{"formula": "CoNiCu", "sg": "P4/nmm", "case": "(100) surface, 4.9 Å film", "xc": "rev-vdW-DF2", "density of electronic states g(E) within roughly 0.2 eV on either side of the Fermi level [states/eV per atom]": 1.012, "spin polarisation in the vicinity of the Fermi level [%]": -63.03, "maximum spin magnetic moment on a single atom [μ_B]": 1.813}
{"formula": "Au2Cu2Sn(100) slab", "sg": "P4/mbm", "case": "6.9-Å-thick slab", "xc": "SG4", "remark": "doubtful", "density of electronic states g(E) within roughly 0.2 eV on either side of the Fermi level [states/eV per atom]": 0.384}
{"formula": "MnFeAs(10-10) slab", "sg": "P-62m", "case": "5.4-Å-thick slab", "xc": "r²SCAN+rVV10", "density of electronic states g(E) within roughly 0.2 eV on either side of the Fermi level [states/eV per atom]": 0.577, "spin polarisation in the vicinity of the Fermi level [%]": -21.04, "maximum spin magnetic moment on a single atom [μ_B]": 3.712}
{"formula": "Fe4Co(010) slab", "sg": "Fmmm", "case": "5.9-Å-thick slab", "xc": "r2SCAN", "density of electronic states g(E) within roughly 0.2 eV on either side of the Fermi level [states/eV per atom]": 0.734, "spin polarisation in the vicinity of the Fermi level [%]": -65.06, "maximum spin magnetic moment on a single atom [μ_B]": 3.009}
{"formula": "Ca4RhAu3", "sg": "R-3m", "xc": "r2SCAN", "density of electronic states g(E) within roughly 0.2 eV on either side of the Fermi level [states/eV per atom]": 0.480}
{"formula": "TiV2Ir(110) slab", "sg": "Ama2", "case": "9.8-Å-thick slab", "xc": "PBEsol", "density of electronic states g(E) within roughly 0.2 eV on either side of the Fermi level [states/eV per atom]": 1.194}
{"formula": "RhNi2Te6(11-20) slab", "sg": "P-31m", "case": "6.7-Å-thick slab", "xc": "HSE06", "density of electronic states g(E) within roughly 0.2 eV on either side of the Fermi level [states/eV per atom]": 0.438}
{"formula": "RuNbO4(100) slab", "sg": "P-421m", "case": "4.8-Å-thick slab", "xc": "r²SCAN+D3(BJ)", "density of electronic states g(E) within roughly 0.2 eV on either side of the Fermi level [states/eV per atom]": 0.159}
{"formula": "ordered In0.5Al0.5Se", "sg": "I4/mcm", "xc": "PBEsol", "density of electronic states g(E) within roughly 0.2 eV on either side of the Fermi level [states/eV per atom]": 0.092}
{"formula": "NbSn3S8", "sg": "C2/m", "case": "2D form, 2 monolayers", "xc": "r²SCAN+D3(BJ)", "remark": "doubtful: the cells may differ in a second way, such as a distortion that only some of them made, so their differences needn't come from the stated change", "density of electronic states g(E) within roughly 0.2 eV on either side of the Fermi level [states/eV per atom]": 0.177}
{"formula": "Sc4FeTe(010) slab", "sg": "C2/c", "case": "12.1-Å-thick slab", "xc": "optB88-vdW", "density of electronic states g(E) within roughly 0.2 eV on either side of the Fermi level [states/eV per atom]": 1.251}
{"formula": "Co3Ga2Ge2(100) slab", "sg": "Immm", "case": "9.7-Å-thick slab", "xc": "SG4", "density of electronic states g(E) within roughly 0.2 eV on either side of the Fermi level [states/eV per atom]": 0.753}
{"formula": "Au4GaSnSb2", "sg": "I4/mmm", "case": "(100) surface, 5.6 Å film", "xc": "HSE06", "remark": "doubtful", "density of electronic states g(E) within roughly 0.2 eV on either side of the Fermi level [states/eV per atom]": 0.466}
{"formula": "RhAl2(10-10) slab", "sg": "P-62m", "case": "18.4-Å-thick slab", "xc": "HSE06", "density of electronic states g(E) within roughly 0.2 eV on either side of the Fermi level [states/eV per atom]": 0.297}
{"formula": "TaMo(110) slab", "sg": "P4mm", "case": "4.5-Å-thick slab", "xc": "r²SCAN+SOC", "remark": "doubtful", "density of electronic states g(E) within roughly 0.2 eV on either side of the Fermi level [states/eV per atom]": 1.224}
{"formula": "AgCu2", "sg": "P-3m1", "xc": "PBEsol", "density of electronic states g(E) within roughly 0.2 eV on either side of the Fermi level [states/eV per atom]": 0.293, "average Fermi velocity [10⁵ m/s]": 11.03}